DFT results

Within HSE06 (relaxed in HSE06), H interstitial in amorphous InGaZnO4 (EF − E_CBM = 0, Δμ = 0 with respect to ½H2) (remark: a learned potential made the glass; not checked against measurements) is found to have a standard deviation over sites of the formation energy (charge +1) of 0.24 eV and a standard deviation over sites of the formation energy (charge -1, counting only the hydride at -1) of 0.31 eV.